Calculated properties

At the ωB97M-V/C-PCM//B3LYP-D4 level, Si–N bond cleavage in the silicon nitride cluster model Si(NHSiH₃)(NH₂)₂-NH₂ by HF with HCl in aqueous solution (3 additional explicit water molecules, 1 M preassociated etchant, associative pathway) (remark: this method missed its lab check; the change with temperature is unreliable; ωB97M-V's Si-N barriers are far below those from measured etch rates) shows a log10 of the per-bond transition state theory rate in s⁻¹ at 80 °C with 1 M preformed etchant complex of 8.4.

According to TASK on r2SCAN+rVV10 geometries, (001)-oriented polar orthorhombic Hf₀.₅Zr₀.₅O₂ (space group Pca2_1) between short-circuited titanium-terminated TiN(111) electrodes (8 cation planes thick, ordered alloy, rock-salt TiN strained to fit the film, abrupt single-domain model, polarization counted from cubic fluorite, with Nb in place of all the outermost cations and 1/2 O added for each outermost cation at its top interface, polarized toward the top interface) (remark: not checked against measurements; the reference film became distorted at an interface) has a top-interface n-type SBH change from its stoichiometric value of 1.12 eV.

According to LAK on r2SCAN geometries, a Zn atom (bonded to 4 O; 3.62 Å from the defect) at an O vacancy holding one H (charge -1; as H on metal; the missing O was bonded to 2 In and 1 Ga; nearest metals In at 1.8 Å, In at 1.8 Å, Ga at 2.1 Å, In at 3.1 Å and Ga at 3.2 Å) in amorphous oxide with a metal composition of In:Ga:Zn = 4:2:3 (remark: such values missed their lab check; a learned potential made the glass; it may ionize in a larger cell; metals trap two of the electrons, and in HSE06 such forms are almost never as stable as charge +1) has a C_Q(⁶⁷Zn) of -18.2 MHz.

At the ωB97M-V//r2SCAN+rVV10 level, the reaction SiH2(g) + H* → SiH3* (insertion in a surface bond) at a surface N atom on H-precovered GaN(0001̄) (three out of four top-layer atoms carry H, 1.05 nm² simulation cell) (remark: not checked against measurements; a structure isn't fully relaxed) shows an ETS relative to separated reactants of 0.51 eV.

According to PBE0-D3(BJ) on r2SCAN+rVV10 geometries, the reaction W-O + HF → W-F + H-O of one molecule with one W-O bond in a-WO₃ (lowest located in a site search for this bond type) (remark: the same calculation in r2SCAN+rVV10 missed its lab check on reaction energies; a learned potential made the glass; its cells are open ones, with large voids; the search is unsure in glasses with a metal; the attacked bond doesn't fully break) has a reaction energy ΔE referenced to the isolated molecule and the bare glass, negative if favorable of -0.98 eV.

According to r²SCAN, a Zn atom (with a share of the trapped electrons; neighbours O at 1.97, 2.03 and 2.11 Å; nearest metal In at 2.71 Å; 2.46 Å from the defect) at an O vacancy holding one H (charge -1; as H on metal; the missing O was bonded to 1 Ga and 3 Zn; nearest metals Zn at 1.7 Å, Ga at 2.1 Å, Zn at 2.5 Å, Zn at 2.8 Å and In at 2.8 Å) in amorphous oxide with a metal composition of In:Ga:Zn = 2:1:2 (remark: such values missed their lab check; a learned potential made the glass; it may ionize in a larger cell; metals trap two of the electrons, and in HSE06 such forms are almost never as stable as charge +1) has a C_Q(⁶⁷Zn) of 34.0 MHz and an electric field gradient asymmetry parameter of 0.36.

According to r²SCAN, Ni at the coincidence interface of Ir(111) with β-Si3N4(0001) (one solute atom per 1.60 nm², matched at 25:3 surface cells, rotated by 30°, Si3N4 strained by 3.2% and 3.2%) (remark: this method missed its lab check; an idealized interface, with no sites tried inside the Si3N4; the fracture surfaces are metastable; includes a transfer of charge that parted faces wouldn't have) has a Rice-Wang change in cleavage work per impurity atom (negative when embrittling), impurity left on the Si₃N₄ side of the cleaved interface of 0.86 eV and a segregation-induced change in W_sep per unit area (solute staying on the Si₃N₄ fracture surface) of 0.09 J/m^2.

At the rev-vdW-DF2 level, CH₃C adsorbed on Al/Cu-terminated θ-CuAl₂(101) shows a nearest surface Cu distance from adsorbate C of 1.96 Å, a nearest surface Al distance from adsorbate C of 1.96 Å, a C–C bond length in the adsorbate of 1.51 Å and a C-H bond length of the adsorbed species of 1.10 Å.

According to HSE06-D3(BJ)//r2SCAN+rVV10, the reaction O-H* + (O)2SiH(NMe2)* → (O)3SiH* + HNMe2 (later ligand exchange; following O-H* + SiH(NMe2)3 → O-SiH(NMe2)2* + HNMe2 and then O-H* + O-SiH(NMe2)2* → (O)2SiH(NMe2)* + HNMe2; the grafted Si is bonded to two O of the surface) on amorphous SiO2 with 4.1 OH per nm² (1.45 nm² cell) (remark: r2SCAN+rVV10 missed its lab check on barriers; may be largely strain; one patch of a glass that a learned potential made; the path ends above the lowest product, and the step's own rise may be far lower) has an overall kinetic barrier for reaction and desorption (largest cumulative climb between any state and a later one) of 1.83 eV.

According to rev-vdW-DF2, an ordered monolayer of the carboxylic acid C7H5F9O2 (R-COOH → RCOO* + ½ H2, R = 1H,1H,2H,2H-perfluorohexyl) on Ir(111) (clean surface) (packing density 2.62 molecules/nm², 1 per supercell) has a number of gauche dihedrals in the tail chains of 1 per cell, an average number of bonds between adsorbate and surface, Nb of 2 per molecule and an average length of the bonds between the molecule's oxygen and surface iridium of 2.10 Å.

According to r2SCAN with semicore states, an O atom (bonded to 4 Zn at 1.93 to 2.03 Å) in amorphous InZnO_x (In/Zn = 1/2) (melt-quench model no. 3, without defects) (remark: such values missed their lab check; a learned potential made the glass) has a ¹⁷O C_Q of 1.21 MHz.

According to HSE06 ΔSCF on r2SCAN+rVV10 geometries, an N atom (in C6H18N3Ti; bonded to 2 C and Ti; one of 3 alike) of the adsorbed product of the step Si-H* + Ti(NMe2)4 → Si-Ti(NMe2)3* + HNMe2 on hydrogen-passivated Si₀.₅Ge₀.₅(100)-2×1 surface (one H on each dimer atom) (adsorbed at an areal density of 0.82/nm²) (remark: not checked against measurements; one random arrangement of the alloy; the product may have lower forms) has a N 1s core-level shift (CLS) referenced to N bonded to 2 C and Ti in a free Ti(NMe2)4 molecule of 0.01 eV.

At the r2SCAN with HSE06 band edges level, the B interstitial in ordered In₀.₅Al₀.₅P (P4̄m2, #115) (remark: a lower state may be missing; a further charge may be stable) shows a maximum stable charge state of 3 e.

According to harmonic transition-state theory on r2SCAN+rVV10//rev-vdW-DF2, Mo(CH₂CHCHCH₂)₃(ads) → Mo(CH₂CHCHCH₂)₂(CH₂CHCCH₂)(ads) + H(ads) on Mo(110) at an O precoverage of 11.4 nm⁻² (supercell area of 1.75 nm²) (remark: the same calculation in rev-vdW-DF2 missed its lab check on clean surfaces' barriers; the layer has a lower arrangement that the search missed; the barrier may be far too high, as the path may not begin at the reactant's lowest pose; the layer rearranges into a higher form than its reference, and a lower one may exist; may be too fast, as any rise to the separated fragments isn't counted) has a log10(kf/s⁻¹) at 200 °C of -0.3, a log10(kf/s⁻¹) at 300 °C of 2.1 and a log10(kf/s⁻¹) at 400 °C of 3.8.

According to r²SCAN, an In atom (with a share of the trapped electrons; neighbours O at 2.04, 2.17 and 2.20 Å; nearest metal Ga at 2.85 Å; 1.79 Å from the defect) at an O vacancy (charge 0; the missing O was bonded to 1 In, 1 Ga and 1 Zn; nearest metals Ga at 1.7 Å, In at 1.8 Å, Zn at 1.9 Å, Ga at 3.7 Å and In at 4.0 Å) in amorphous oxide with a metal composition of In:Ga:Zn = 1:2:1 (remark: such values missed their lab check, which had only other elements; a learned potential made the glass; the sign means little, as η is near 1) has a ¹¹⁵In NMR quadrupolar coupling parameter C_Q of -331 MHz and an electric field gradient asymmetry parameter of 0.93.

According to r2SCAN+rVV10, the reaction Si-O + HF → Si-F + H-O of one molecule with one Si-O bond in amorphous Na2Si2O5 (mean over 3 typical bonds) (remark: this method missed its lab check on reaction energies; a learned potential made the glass; the search is unsure in glasses with a metal) has a reaction energy ΔE referenced to the isolated molecule and the bare glass, negative if favorable of -0.19 eV.

According to r2SCAN+rVV10, the band of the rock of SH2 bonded to Zn (mixed with the wag of SH2 bonded to Zn; 2 modes per cell) at the reacting site after the step S-H* + SiMe3(NMe2) → S-SiMe3* + HNMe2 on mixed adlayer of H₂S, SH and H on sphalerite-structure ZnS(110), formed by adsorbing one molecule per top-layer Zn and dissociating a third of the molecules (1.2 nm² surface cell) (remark: the product may have lower forms) has a harmonic vibrational frequency (intensity-weighted average) of 627 1/cm and a harmonic frequency of the deuterated isotopologue (D replacing H) of 448 1/cm.

According to r2SCAN+rVV10, an isolated slab with 6 metal-atom layers built from bulk P21/c ZrO₂ in the (1̄11) orientation (bare, Y_Zr and H_i co-doping, 1 and 1 per 44 Å² cell, dopants in the subsurface cation layer) (remark: not checked against measurements) has a ΔE_sol for host + bixbyite Y₂O₃ + H₂O → doped host + monoclinic ZrO₂ of -0.006 eV per Y and a change in the vacuum level difference across the slab relative to the undoped slab (surface closer to the dopants minus surface farther away) of 0.08 eV.

At the LC-ωPBE-D3(BJ)/SMD//B3LYP-D4 level, the aqueous cleavage of the Si-B bond of SiH2(OH)-BH3⁻ (a cluster model of boron-doped silicon) by HF with H3O⁺ (direct mechanism with no adduct intermediate, 3 additional explicit waters, preformed etchant complex at 1 mol/L) (remark: this method missed its lab check) shows a Gibbs energy of activation at 25 °C taken as the largest increase from the reactants or any preceding minimum of 64.2 kJ mol⁻¹ and a log10 of the per-bond transition state theory rate in s⁻¹ at 25 °C with 1 M preformed etchant complex of 1.5.

According to binary-encounter-Bethe (BEB) theory on Hartree-Fock orbitals with an ωB97M-V threshold, gaseous SiH(NMe2)2 (name: bis(dimethylamido)hydridosilicon) (remark: this method missed its lab check) has a peak electron-impact total ionization cross section (TICS) of 19.0 Å².

According to r2SCAN+rVV10, a single Pt atom adsorbed on clean TaC(100) has a minimum adatom–C distance in the ground-state adsorption geometry of 1.98 Å, a zad − z_top(clean) at the lowest-energy site of 1.78 Å, an atoms-in-molecules (AIM) charge at the lowest-energy site of -0.58 e and a size of the adatom's Hirshfeld spin moment at its lowest-energy binding site of 0.00 μB.

According to binary-encounter-Bethe (BEB) theory on G0W0 levels//ωB97X-D3(BJ), gaseous W(CO)5(NH3) (name: amminepentacarbonyltungsten) (remark: not checked against measurements) has a Maxwellian electron-impact ionization rate coefficient at Te = 2 eV of 1.6e-15 m³/s, a Maxwellian electron-impact ionization rate coefficient at Te = 3 eV of 8.3e-15 m³/s, a Maxwellian electron-impact ionization rate coefficient at Te = 5 eV of 4e-14 m³/s and a Maxwellian electron-impact ionization rate coefficient at Te = 10 eV of 1.8e-13 m³/s.

At the ωB97M-V/C-PCM//B3LYP-D4 level, the hydrolysis of the Si–C bond in Si(OH)₃-CH₂SiH₃ (a cluster model of SiC or SiCO) by water in aqueous solution (6 further explicit waters, in pure water, a second alternative to the lowest path found, direct path with no adduct) (remark: this method missed its lab check) shows a Gibbs energy of activation at 25 °C taken as the largest increase from the reactants or any preceding minimum of 202.5 kJ mol⁻¹.

At the PBEsol ΔSCF on r2SCAN geometries level, a defect pair of a Mg substitutional on Ti and an Y substitutional on Ti in anatase titanium dioxide (I4₁/amd, #141) (charge -1, atom: O with 1 O at 1.49 Å, 1 Mg at 1.98 Å, 1 Ti at 2.02 Å and 1 Y at 2.25 Å, 2.0 Å from the defect) (remark: such values missed their lab check) shows an O 1s core-electron binding energy shift (ΔCEBE) relative to the pristine lattice of 2.32 eV.